First-principles data

PBEsol run on corundum-type V2O3 (space group R-3c) (remark: doubtful) finished: spectral reflectance at 589 nm = 51.01 %, optical constant n at 589 nm = 2.224, imaginary refractive index (589 nm) = 2.787, optical constant n at 193 nm = 2.357, imaginary refractive index (193 nm) = 1.097
PET-MAD-S 1.6 (machine-learned potential) run on BaMgZnGa2 (space group I-4m2), (100) surface, 9.1 Å film finished: surface energy = 0.84 J m⁻²
PBEsol run on Cu2Cs2SSe(0 1 0) slab (space group Amm2), 8.0 Å slab finished: EA = 2.50 eV
PBEsol+D3(BJ) run on 21R-SiC (space group R3m), S substituting for C (site 6 of 7), 4.76% S (remark: doubtful: the cell isn't fully relaxed) finished: total spin moment m_s of the cell = 0.250 μ_B, maximum local spin moment = 0.016 μ_B
HSE12 run on Sc2Mn3Fe (space group P63/mmc) finished: density of states within about 0.4 eV of the Fermi energy = 0.489 states/eV per atom, spin polarization ratio near the Fermi energy = -6.48 %, maximum local spin moment = 2.833 μ_B
TM run on NiRuHfSi2(1 0 0) slab (space group I-4m2), 3.8 Å slab finished: density of states within about 0.2 eV of the Fermi energy = 0.428 states/eV per atom
r2SCAN run on InTa4(1 0 0) slab (space group C2/m), 6.8 Å slab finished: computed electronic band gap = 0.00 eV
PBEsol run on FeLaSi2(1 0 0) slab (space group Cmcm), 6.2 Å slab finished: density of states within about 0.2 eV of the Fermi energy = 0.689 states/eV per atom, spin polarization ratio near the Fermi energy = -12.55 %, maximum local spin moment = 1.734 μ_B